Simulation summary

NiCuAl (space group P3m1), (11-20) surface, 4.0 Å film / r²SCAN / N(E) within ~0.2 eV of E$_F$ 0.700 states/eV per atom
Y$_3$TlZnAs$_2$P$_2$ (space group Cmm2, orthorhombic) / GGA-PBE / mass per unit volume 4.402 g/cm^3 / mean nearest-neighbour distance 2.663 Å / unit-cell edge length a 9.134 Å / unit-cell edge length b 9.431 Å / lattice constant c 6.553 Å / mean separation ⟨d⟩ between phosphorus and its 4 closest neighbors 2.658 Å
Ta$_3$TiC$_4$ (space group Pm$\bar{3}$m, cubic) / GGA-PBEsol / N(E) within ~0.4 eV of E$_F$ 0.310 states/eV per atom
r-BN (space group R3m), sheet, 1 layer / LDA / electron effective mass m* 0.92 m₀